DFT results

DFT-PBEsol gives NaCl-type NaBr (+4.5% biaxial strain parallel to (001), zero out-of-plane strain) an average nearest-neighbor distance of 2.967 Å, a shortest Na–neighbor distance in the first coordination shell of 2.967 Å and a longest Na–neighbour distance in the first coordination sphere of 3.101 Å.
DFT-PBE predicts that tetragonal MnO in P4_2/mmc (constrained to the CuO lattice) has an average nearest-neighbor distance of 1.959 Å and an average nearest-neighbor distance at the 4-coordinate Mn site of 1.959 Å.
DFT-PBEsol predicts that a sheet of CrOBr (isotropic in-plane strain of +1.5%) has an average nearest-neighbor distance of 2.147 Å, a thickness d from the bottommost to the topmost atom of 5.258 Å, a shortest Br–neighbor distance in the first coordination shell of 2.458 Å and a longest Br–neighbour distance in the first coordination sphere of 2.458 Å.
DFT-PBE predicts that WVO4 in Cmmm (+1% biaxial strain in the (010) plane, other dimensions held) has an average nearest-neighbor distance of 1.980 Å, a shortest O–neighbor distance in the first coordination shell of 1.955 Å and a longest O–neighbour distance in the first coordination sphere of 2.028 Å.
PBE+D3(BJ) predicts that NbWMo2Se8 in P3m1 (-3% biaxial strain in the (0001) plane, other dimensions held) has an average nearest-neighbor distance of 2.527 Å, a shortest W–neighbor distance in the first coordination shell of 2.523 Å and a longest W–neighbour distance in the first coordination sphere of 2.523 Å.
DFT (r2SCAN) gives rhombohedral CdCO3 in R-3c (constrained to the FeCO3 lattice) an average nearest-neighbor distance of 1.441 Å and an average nearest-neighbor distance at the 6-coordinate Cd site of 2.141 Å.
DFT-PBEsol predicts that Pt2GeSi in Pmn21 (+2% biaxial strain in the (010) plane, other dimensions held) has an average nearest-neighbor distance of 2.463 Å, a shortest Pt–neighbor distance in the first coordination shell of 2.425 Å and a longest Pt–neighbour distance in the first coordination sphere of 3.053 Å.
DFT-PBE gives trigonal AgAuCu2Sn4 in P3m1 (constrained to the CoAuCu2Sn4 lattice) an average nearest-neighbor distance of 2.624 Å and an average nearest-neighbor distance at the 8-coordinate Ag site of 2.792 Å.